| Formula | Symmetry | Case | Method | Remark | Result |
|---|---|---|---|---|---|
| KAgF₅ | C2/m, No. 12 | (100) slab, 4.2 Å slab | DFT-HSE06 | - | mean density of states in a window of roughly ±0.2 eV centred on E_F 0.060 states/eV per atom |
| Pd₂In | C2/m, No. 12 | (110) slab, 7.4 Å slab | DFT-r2SCAN | - | surface energy per unit area 1.47 J m⁻² |
| Ca₄ZnO₅ | I4, No. 79 | (110) slab, 10.4 Å slab | DFT-HSE06 | - | calculated E_gap 3.37 eV |
| SrMg8Zn4 | C2/m | neutral Mg interstitial, 26-atom cell | DFT (LDA) | - | mean density of states in a window of roughly ±0.4 eV centred on E_F 0.362 states/eV per atom |
| C15 EuIr₂ | - | - | mBEEF | - | net magnetization 2.08 μ_B/atom |
| RhAuIn4 | - | (101) film, about 7 Å thick ({111} on the underlying cubic axes), with Al for the outermost In | HISS+SOC | - | vacuum work function 4.07 eV |
| ZrFeCo4 | F-43m | - | DFT (LDA) | - | mean density of states in a window of roughly ±0.4 eV centred on E_F 1.333 states/eV per atom; spin polarization around the Fermi energy -58.67 %; highest spin moment of any atom 2.814 Bohr magnetons |
| ordered Zn₀.₂₅Cd₀.₇₅Se | P4̄3m, No. 215 | Cd_Zn⁰, 32-atom supercell, referenced to the pure elements | vdW-DF-cx | doubtful: it includes the strain energy of another functional's geometry | E_f 0.15 eV |
| ZrNbMoIr | F4̄3m, No. 216 | Zr_Ir⁰, supercell of 32 atoms | DFT-HSE06 | - | mean density of states in a window of roughly ±0.4 eV centred on E_F 0.368 states/eV per atom |
| WMoIrRh | Pmmm, No. 47 | V_W⁰, 32-atom supercell, referenced to the pure elements | PET-OMat-S (machine-learned potential) | - | E_f 2.69 eV |
| Ti₅In | P6̄2m, No. 189 | (101̄0) slab, 4.4 Å slab | DFT-PBEsol | - | vacuum work function 3.57 eV |
| Ni₄Cu₃Al | Pmm2, No. 25 | - | r²SCAN+rVV10 | - | mean density of states in a window of roughly ±0.4 eV centred on E_F 0.746 states/eV per atom |